InGa2AlSb4 [R3m, rhombohedral]
functional: DFT (LDA)
polycrystalline shear modulus in the Voigt-Reuss-Hill approximation: 28.76 GPa
E_Hill: 73.01 GPa
second-order elastic constant C11: 94.09 GPa
second-order elastic constant C12: 34.38 GPa
second-order elastic constant C13: 28.41 GPa
second-order elastic constant C33: 104.2 GPa

PdAuZn [I4mm, tetragonal]
functional: DFT (LDA)
volume per atom: 14.4 A^3/atom

ZrNi2P2 [P-3m1]
functional: DFT-PBEsol
lowest optical phonon frequency at Γ (imaginary shown as negative): 149.0 cm⁻¹

TaWSi2C4 [P3m1, trigonal]
functional: PET-OMAD-S (machine-learned potential)
polycrystalline shear modulus in the Voigt-Reuss-Hill approximation: 69.19 GPa
E_Hill: 187.7 GPa
second-order elastic constant C11: 337.3 GPa
second-order elastic constant C12: 125.8 GPa
second-order elastic constant C13: 156.7 GPa
second-order elastic constant C33: 426.3 GPa

Ti5MoCo4 [P4/mmm, tetragonal], -1.5% biaxial strain in the (110) plane
functional: DFT-HSE06
volume per atom: 13.1 A^3/atom

LaCoP [I4_1md, tetragonal]
functional: optB88-vdW
volume per atom: 19.0 A^3/atom

MgBeGe2P4 [I-4, tetragonal], -3.6% biaxial strain in the (001) plane, other dimensions held
functional: rSCAN
strain energy per atom: 31.49 meV/atom
average in-plane normal stress (+ tensile, − compressive): -7.578 GPa

Sc2Ag3 [I4/mmm], at 10 GPa
functional: DFT-PBEsol
lowest optical phonon frequency at Γ (imaginary shown as negative): 107.4 cm⁻¹